Computed values

With r2SCAN meta-GGA, we obtain for monoclinic La<sub>6</sub>RuPd<sub>2</sub> (P2<sub>1</sub>/c) a mean Bader charge (La) of 0.90 e, a mean Bader charge (Ru) of -1.78 e and a mean Bader charge (Pd) of -1.80 e.